Calculated properties

Calculations on rhombohedral Ni6Zr7 in No. 166 with r2SCAN meta-GGA yield a theoretical density of 7.699 g cm⁻³, an average nearest-neighbor distance of 2.659 angstrom, a unit-cell parameter a of 5.169 angstrom, a cell length c of 27.70 angstrom and a d_avg (Zr site to first-shell neighbours) of 2.991 angstrom.
Calculations on In2Al3P5 in R3m (-1% biaxial strain in the (0001) plane) with TPSS yield an electron band mass of 0.34 m_0.
Calculations on YPt2Sn in P63/mmc (+1.5% uniaxial strain along [1-100]) with PET-OMAD-S (machine-learned potential) yield a volume of 19.8 Å³ per atom.
With DD-RSH-CAM, we obtain for tetragonal Cu2SrO2 in No. 141 a theoretical band-gap energy of 3.97 eV. In experiments on it, the optical gap is 3.3 eV (tetragonal, direct, approximate).
With DFT (PBEsol), we obtain for tetragonal YMg4Se5 in No. 139 a volume of 21.2 Å³ per atom.
Calculations on monoclinic TiZrHfS6 in No. 8 with r2SCAN+D3(BJ) yield a volume of 21.4 Å³ per atom.
With DFT-LDA, we obtain for B20 CrGe in P213 (+0.75% uniaxial strain along [111]) a net magnetic moment μ of 0.42 μB/atom.
Calculations on triclinic C4H20Cl6Ir2O6 in No. 2 ((001) biaxial strain, ε = -0.8%) with rVV10 yield a volume of 11.0 Å³ per atom.
With DFT (PBEsol), we obtain for Ca3RhCu in P21/m (+0.8% biaxial strain in the (100) plane) an energy relative to the unstrained structure of 0.568 meV/atom and an average in-plane stress (tensile positive) of 0.577 GPa.
Calculations on monoclinic Ta4GaIn3O16 in No. 5 (constrained to the In3GaV4O16 lattice) with MS2 yield a harmonic mean of the directional hole effective masses of 2.332 m_0.
With r2SCAN meta-GGA, we obtain for CeTeF in P4/nmm a density of states within about 0.2 eV of the Fermi energy of 1.733 states/eV per atom, a degree of spin polarisation around EF of 99.95 % and a max. atomic spin moment ms of 0.987 Bohr magnetons.
With MACE-MPA-0 (machine-learned potential), we obtain for tetragonal PtCo6Rh in No. 123 ((100) biaxial strain, ε = -1.5%) an energy relative to the unstrained structure of 5.827 meV/atom and an average in-plane stress (tensile positive) of -5.256 GPa.
With DFT (PBEsol), we obtain for U2Fe3Si in P63/mmc a volume of 13.6 Å³ per atom.
With PET-OMat-S (machine-learned potential), we obtain for cubic AlRh4Nb in No. 216 (constrained to the NbCo4Al lattice) an aggregate compressional wave velocity VP of 8.408 km s⁻¹, a transverse sound velocity vt of the polycrystalline aggregate of 3.908 km s⁻¹ and a Debye characteristic temperature from elastic data of 569.5 K.
With DFT (PBEsol), we obtain for orthorhombic CoIr3Ru2 in No. 38 (uniaxially strained by +2% along [100]) a density of states within about 0.2 eV of the Fermi energy of 1.135 states/eV per atom, a degree of spin polarisation around EF of 4.01 %, a max. atomic spin moment ms of 0.915 Bohr magnetons, an energy relative to the unstrained structure of 8.700 meV/atom and a σ (uniaxial, tension positive) of 10.32 GPa.
Calculations on tetragonal Sn3AgAu4Ca2 in No. 115 with PET-OMat-S (machine-learned potential) yield a softest optical mode frequency at q = 0 (negative if unstable) of -27.39 cm⁻¹.
With DFT-LDA, we obtain for CaLaCo4As4 in P4/mmm a density of states within about 0.2 eV of the Fermi energy of 0.669 states/eV per atom, a degree of spin polarisation around EF of -1.41 % and a max. atomic spin moment ms of 0.716 Bohr magnetons.
With DFT-LDA, we obtain for orthorhombic Al3Ga2Sc3P8 in No. 35 an electron band mass of 0.32 m_0.
With r2SCAN meta-GGA, we obtain for Ge2Si11C in Imm2 (+2.4% biaxial strain in the (100) plane) a volume of 19.5 Å³ per atom.
Calculations on 211 MAX phase AlZr2C with r2SCAN+SOC yield a volume of 17.4 Å³ per atom.
Calculations on tetragonal NiFe6Ge in No. 123 with r2SCAN meta-GGA (remark: doubtful: it includes the strain energy of another functional's geometry) yield a ΔHf of 0.00 eV/atom.
Calculations on rhombohedral CuGdF6 in No. 166 (constrained to the LaCuF6 lattice) with HSE06 hybrid DFT yield a net magnetic moment μ of 1.12 μB/atom.
With HISS, we obtain for orthorhombic Zn11Ca2Ba in No. 71 (+3.38% shear deformation between [001] and [100]) a density of states within about 0.4 eV of the Fermi energy of 0.272 states/eV per atom.
Calculations on monoclinic CuPt2Co3 in No. 12 ((001) biaxial strain, ε = -0.75%) with DFT (PBEsol) yield a density of states within about 0.2 eV of the Fermi energy of 0.838 states/eV per atom, a degree of spin polarisation around EF of -60.01 %, a max. atomic spin moment ms of 1.790 Bohr magnetons, an energy relative to the unstrained structure of 1.715 meV/atom and an average in-plane stress (tensile positive) of -2.828 GPa.